Computed values

Compound, Space group, Case, Functional, Remark, Conduction-band effective mass [m_e]
lead bismuth tantalum oxide (Pb₂BiTaO₆), C2/m, biaxially strained by -1% in the (100) plane, rev-vdW-DF2, -, 0.46
rhombohedral S, R-3, at 1 GPa, r²SCAN+D3(BJ), doubtful, 0.83
Sr₃Al₃Ge₂TaO₁₄, P321, lattice fixed to that of Sr₃Ga₃Ge₂TaO₁₄, r2SCAN, -, 0.47
cesium lanthanum cadmium selenide (CsLaCdSe₃), Cmcm, -, r2SCAN, -, 0.29